| formula | system | method | remark | Bader charge of the kicked Si (before the kick) [e] | mean Bader charge of the Si bonded to it (before the kick) [e] |
|---|---|---|---|---|---|
| Si(110), with one H on each top Si atom, then modified (added HF: 0.8 per nm²) | recoil ejection of SiHF from the surface, kick along the outward normal to the group SiHF as a whole, which has 2 Si-Si bonds to the surface and whose Si lies 1.45 Å below the highest atom, 1.25 nm² cell at 0 K | r2SCAN meta-GGA | Bader's method divides the host's own bonds unreliably | 1.35 | 0.66 |